Simulation summary

r2SCAN meta-GGA predicts that Ba$_{5}$Au$_{4}$In (space group P4/mmm) has an unscreened Drude plasma energy of 3.92 eV, a minimum unscreened plasma energy over polarizations of 3.31 eV, a position of the lowest plasmon resonance of 2.91 eV, a spectral width of the transmission window above the plasmon of 0.00 eV, a localized surface plasmon resonance quality factor −ε$_{1}$/ε$_{2}$ at 633 nm of 0.44 and a solar absorptance of an opaque sample of 43 %.
r2SCAN meta-GGA gives Zr$_{6}$Ir$_{7}$Ga$_{16}$ (space group Fm$\bar{3}$m) an unscreened Drude plasma energy of 2.40 eV, a solar absorptance of an opaque sample of 47 %, a luminous transmittance T$_{lum}$ for a 10 nm thin film of 19 % and a mean ε2 over 800–2500 nm (interband only, no Drude term) of 28.
r2SCAN meta-GGA gives LaZn2GaGe (space group P4/nmm) an unscreened Drude plasma energy of 3.30 eV, a minimum unscreened plasma energy over polarizations of 1.93 eV, a position of the lowest plasmon resonance of 13.44 eV, a solar absorptance of an opaque sample of 41 %, a luminous transmittance T$_{lum}$ for a 10 nm thin film of 18 % and a hyperbolic spectral bandwidth Δ(ħω) of 0.00 eV.
r2SCAN meta-GGA gives CrB-type CaSi (space group Cmcm) an unscreened Drude plasma energy of 2.70 eV, a minimum unscreened plasma energy over polarizations of 1.91 eV, a position of the lowest plasmon resonance of 13.04 eV, a solar absorptance of an opaque sample of 63 %, a luminous transmittance T$_{lum}$ for a 10 nm thin film of 33 % and a hyperbolic spectral bandwidth Δ(ħω) of 0.00 eV.
r2SCAN meta-GGA predicts that Cu$_{4}$Au$_{4}$Al$_{3}$ (space group I4/mmm) has an unscreened Drude plasma energy of 6.57 eV, a minimum unscreened plasma energy over polarizations of 4.43 eV, a position of the lowest plasmon resonance of 12.82 eV, a localized surface plasmon resonance quality factor −ε$_{1}$/ε$_{2}$ at 633 nm of 1.4, a solar absorptance of an opaque sample of 27 % and a luminous transmittance T$_{lum}$ for a 10 nm thin film of 33 %.
r2SCAN meta-GGA gives Pd$_{2}$AgAu (space group I4/mmm) an unscreened Drude plasma energy of 5.76 eV, a minimum unscreened plasma energy over polarizations of 5.65 eV, a position of the lowest plasmon resonance of 22.12 eV, a localized surface plasmon resonance quality factor −ε$_{1}$/ε$_{2}$ at 633 nm of 0.40, a solar absorptance of an opaque sample of 35 % and a luminous transmittance T$_{lum}$ for a 10 nm thin film of 30 %.
r2SCAN meta-GGA predicts that Sc$_{3}$Zr$_{5}$N$_{8}$ (space group R$\bar{3}$m) has an unscreened Drude plasma energy of 6.58 eV, a minimum unscreened plasma energy over polarizations of 6.31 eV, a position of the lowest plasmon resonance of 2.60 eV, a spectral width of the transmission window above the plasmon of 0.17 eV, a localized surface plasmon resonance quality factor −ε$_{1}$/ε$_{2}$ at 633 nm of 6.1 and a solar absorptance of an opaque sample of 23 %.
r²SCAN+rVV10 gives Ca$_{2}$YHfBi$_{4}$ (space group P2/m) an unscreened Drude plasma energy of 2.81 eV, a minimum unscreened plasma energy over polarizations of 2.18 eV, a position of the lowest plasmon resonance of 14.10 eV, a solar absorptance of an opaque sample of 58 %, a luminous transmittance T$_{lum}$ for a 10 nm thin film of 47 % and a hyperbolic spectral bandwidth Δ(ħω) of 0.00 eV.
r2SCAN meta-GGA predicts that Nb3VRu2 (space group Cmmm) has an unscreened Drude plasma energy of 4.40 eV, a minimum unscreened plasma energy over polarizations of 3.98 eV, a position of the lowest plasmon resonance of 10.67 eV, a solar absorptance of an opaque sample of 36 %, a luminous transmittance T$_{lum}$ for a 10 nm thin film of 12 % and a hyperbolic spectral bandwidth Δ(ħω) of 0.00 eV.
r2SCAN meta-GGA predicts that ZrTaIr$_{2}$ (space group Pmma) has an unscreened Drude plasma energy of 4.48 eV, a minimum unscreened plasma energy over polarizations of 3.78 eV, a position of the lowest plasmon resonance of 14.10 eV, a solar absorptance of an opaque sample of 43 %, a luminous transmittance T$_{lum}$ for a 10 nm thin film of 19 % and a hyperbolic spectral bandwidth Δ(ħω) of 0.00 eV.
r2SCAN meta-GGA gives Zr$_{5}$Si$_{2}$Te$_{2}$ (space group Cmce) an unscreened Drude plasma energy of 1.39 eV, a minimum unscreened plasma energy over polarizations of 1.20 eV, a position of the lowest plasmon resonance of 17.88 eV, a localized surface plasmon resonance quality factor −ε$_{1}$/ε$_{2}$ at 633 nm of 0.01, a solar absorptance of an opaque sample of 46 % and a luminous transmittance T$_{lum}$ for a 10 nm thin film of 33 %.
r2SCAN meta-GGA gives VCoRhZn (space group P4mm) an unscreened Drude plasma energy of 2.67 eV, a position of the lowest plasmon resonance of 13.57 eV, a solar absorptance of an opaque sample of 42 %, a luminous transmittance T$_{lum}$ for a 10 nm thin film of 15 % and a mean ε2 over 800–2500 nm (interband only, no Drude term) of 35.
r2SCAN meta-GGA gives NiPd3As2 (space group Ibam) an unscreened Drude plasma energy of 4.05 eV, a minimum unscreened plasma energy over polarizations of 3.73 eV, a position of the lowest plasmon resonance of 15.98 eV, a localized surface plasmon resonance quality factor −ε$_{1}$/ε$_{2}$ at 633 nm of 0.05, a solar absorptance of an opaque sample of 42 % and a luminous transmittance T$_{lum}$ for a 10 nm thin film of 31 %.
r2SCAN meta-GGA gives ordered CaPd$_{2}$Sn$_{0.5}$Ge$_{1.5}$ (space group P$\bar{4}$m2) an unscreened Drude plasma energy of 5.03 eV, a minimum unscreened plasma energy over polarizations of 2.75 eV, a position of the lowest plasmon resonance of 12.96 eV, a localized surface plasmon resonance quality factor −ε$_{1}$/ε$_{2}$ at 633 nm of 1.1, a solar absorptance of an opaque sample of 31 % and a luminous transmittance T$_{lum}$ for a 10 nm thin film of 42 %.
r2SCAN meta-GGA predicts that Ca$_{2}$NiSi (space group Amm2) has an unscreened Drude plasma energy of 2.76 eV, a minimum unscreened plasma energy over polarizations of 1.48 eV, a position of the lowest plasmon resonance of 12.13 eV, a solar absorptance of an opaque sample of 54 %, a luminous transmittance T$_{lum}$ for a 10 nm thin film of 43 % and a hyperbolic spectral bandwidth Δ(ħω) of 0.54 eV.
r²SCAN+rVV10 predicts that V$_{2}$CTe$_{2}$ (space group R$\bar{3}$m) has an unscreened Drude plasma energy of 2.21 eV, a minimum unscreened plasma energy over polarizations of 0.72 eV, a position of the lowest plasmon resonance of 19.90 eV, a solar absorptance of an opaque sample of 50 %, a luminous transmittance T$_{lum}$ for a 10 nm thin film of 30 % and a hyperbolic spectral bandwidth Δ(ħω) of 0.00 eV.
r2SCAN meta-GGA predicts that Zr$_{2}$PdPtCu$_{2}$Al$_{2}$ (space group P$\bar{4}$m2) has an unscreened Drude plasma energy of 3.31 eV, a minimum unscreened plasma energy over polarizations of 3.25 eV, a position of the lowest plasmon resonance of 14.90 eV, a solar absorptance of an opaque sample of 49 %, a luminous transmittance T$_{lum}$ for a 10 nm thin film of 32 % and a hyperbolic spectral bandwidth Δ(ħω) of 0.00 eV.
r2SCAN meta-GGA gives MgPt$_{7}$Si$_{2}$ (space group I4/mmm) an unscreened Drude plasma energy of 4.09 eV, a minimum unscreened plasma energy over polarizations of 3.89 eV, a position of the lowest plasmon resonance of 20.37 eV, a localized surface plasmon resonance quality factor −ε$_{1}$/ε$_{2}$ at 633 nm of 0.12, a solar absorptance of an opaque sample of 37 % and a luminous transmittance T$_{lum}$ for a 10 nm thin film of 18 %.
r2SCAN meta-GGA predicts that LaMgAuGe$_{2}$ (space group I$\bar{4}$m2) has an unscreened Drude plasma energy of 3.59 eV, a minimum unscreened plasma energy over polarizations of 3.09 eV, a position of the lowest plasmon resonance of 13.86 eV, a solar absorptance of an opaque sample of 48 %, a luminous transmittance T$_{lum}$ for a 10 nm thin film of 23 % and a hyperbolic spectral bandwidth Δ(ħω) of 0.00 eV.
r2SCAN meta-GGA predicts that ordered LaIn$_{0.5}$Ga$_{2}$Al$_{1.5}$ (space group P$\bar{4}$m2) has an unscreened Drude plasma energy of 4.19 eV, a minimum unscreened plasma energy over polarizations of 2.89 eV, a position of the lowest plasmon resonance of 13.17 eV, a localized surface plasmon resonance quality factor −ε$_{1}$/ε$_{2}$ at 633 nm of 0.16, a solar absorptance of an opaque sample of 34 % and a luminous transmittance T$_{lum}$ for a 10 nm thin film of 16 %.
r2SCAN meta-GGA gives TaNbCrMn (space group F$\bar{4}$3m) an unscreened Drude plasma energy of 5.55 eV, a position of the lowest plasmon resonance of 11.18 eV, a solar absorptance of an opaque sample of 40 %, a luminous transmittance T$_{lum}$ for a 10 nm thin film of 13 % and a mean ε2 over 800–2500 nm (interband only, no Drude term) of 24.
r2SCAN meta-GGA gives Hf$_{3}$Zr$_{2}$Rh$_{3}$ (space group Immm) an unscreened Drude plasma energy of 4.17 eV, a minimum unscreened plasma energy over polarizations of 2.67 eV, a position of the lowest plasmon resonance of 12.25 eV, a localized surface plasmon resonance quality factor −ε$_{1}$/ε$_{2}$ at 633 nm of 0.30, a solar absorptance of an opaque sample of 39 % and a luminous transmittance T$_{lum}$ for a 10 nm thin film of 24 %.
r2SCAN meta-GGA predicts that SmAuPb (space group P6$_{3}$/mmc) has an unscreened Drude plasma energy of 3.01 eV, a minimum unscreened plasma energy over polarizations of 2.08 eV, a position of the lowest plasmon resonance of 11.18 eV, a localized surface plasmon resonance quality factor −ε$_{1}$/ε$_{2}$ at 633 nm of 0.06, a solar absorptance of an opaque sample of 43 % and a luminous transmittance T$_{lum}$ for a 10 nm thin film of 26 %.
r²SCAN+rVV10 gives Sc2ZrSb3 (space group I4/mmm) an unscreened Drude plasma energy of 3.79 eV, a position of the lowest plasmon resonance of 16.09 eV, a solar absorptance of an opaque sample of 55 %, a luminous transmittance T$_{lum}$ for a 10 nm thin film of 29 %, a hyperbolic spectral bandwidth Δ(ħω) of 0.00 eV and a mean ε2 over 800–2500 nm (interband only, no Drude term) of 12.